Calculated properties

NbMnSi2 in Pmn21
functional: DFT (LDA)
net moment: 0.25 μB per atom

Y3ScO6 in R3
functional: DFT-PBE
calculated smallest direct gap: 4.555 eV

EuNi2Si in Pnma
functional: PBE+U
volume: 16.5 Å³ per atom

NaCl-type LiH
functional: GW (G0W0@PBE)
calculated band gap: 4.82 eV

Ge2COS in Cc, (001) biaxial strain, ε = +0.75%
functional: MS2
calculated smallest direct gap: 1.901 eV

orthorhombic perovskite BaTiO3, (001) biaxial strain, ε = +1.2%
functional: GW (G0W0@PBE)
calculated band gap: 3.75 eV
observed: unstrained BaTiO3 (P4mm): band gap 3.1 eV (bulk)

MoCrAlC in P63mc
functional: MACE-MPA-0 (machine-learned potential)
elastic constant C44: 104.3 GPa
Poisson's ratio (Hill average): 0.272
longitudinal speed of sound in a polycrystal: 7.007 km/s
transverse speed of sound in a polycrystal: 3.925 km/s
elastic Debye temperature: 565.6 K

LaMn2Ge2 in I4/mmm, non-spin-polarized
functional: DFT-PBEsol
density of states within about 0.4 eV of the Fermi level: 1.421 states/eV per atom
energy relative to the ferromagnetic start: 300.7 meV per Mn atom